With GAM, we obtain for the Hf₃TiBi₂P₂ (112̄0) surface [P3m1] (7.5 Å thick film) a N(E) within ~0.2 eV of EF of 0.677 states/eV per atom.
With HSE06, we obtain for the NiAs-type titanium monoselenide (112̄0) surface (8.4 Å thick film) a N(E) within ~0.2 eV of EF of 0.388 states/eV per atom.
With HSE06, we obtain for the MoCoGe (001) surface [Pnma] (6.9 Å thick film) a N(E) within ~0.2 eV of EF of 0.534 states/eV per atom.
Calculations on the SrIrZn₂ (101̄0) surface [R3̄m] (9.9 Å thick film) with PBEsol yield a N(E) within ~0.2 eV of EF of 0.436 states/eV per atom.
With r2SCAN, we obtain for the Ti₅Rh₄Pt (110) surface [P4/mmm] (6.1 Å thick film) a N(E) within ~0.2 eV of EF of 0.864 states/eV per atom.
With r2SCAN, we obtain for BaAg₂Zn₂ [I4/mmm] a N(E) within ~0.2 eV of EF of 0.438 states/eV per atom.
With PBEsol, we obtain for Hf5C4N [Immm] a N(E) within ~0.2 eV of EF of 0.152 states/eV per atom, an arithmetic mean of the Voigt and Reuss shear moduli of 203.2 GPa, a Young's modulus (Voigt–Reuss–Hill average) of 482.1 GPa, a Poisson's ratio (Voigt–Reuss–Hill average) of 0.186, a polycrystalline longitudinal sound velocity of 6.337 km/s and an aggregate shear-wave velocity VS of 3.936 km/s.
Calculations on the (100) facet of Fe₂B (diiron boride) [I4/mcm] (5.0 Å thick film) with HSE06 yield a N(E) within ~0.2 eV of EF of 0.253 states/eV per atom, a spin polarization around the Fermi energy of -17.07 % and a largest atomic spin magnetic moment of 2.953 Bohr magnetons.
Calculations on the (001) surface of PtBiS [P213] (12.6 Å film) with LDA yield a N(E) within ~0.2 eV of EF of 0.301 states/eV per atom.
With HISS, we obtain for InSn [Pmmn] a N(E) within ~0.2 eV of EF of 0.396 states/eV per atom and an average band velocity magnitude at EF of 12.58 10⁵ m/s.
Calculations on the Mg₅Y (101̄0) surface [R32] (9.6 Å thick film) with r2SCAN yield a N(E) within ~0.2 eV of EF of 0.731 states/eV per atom.
With rVV10, we obtain for Nb₂Te [P4/nmm] a N(E) within ~0.2 eV of EF of 0.814 states/eV per atom.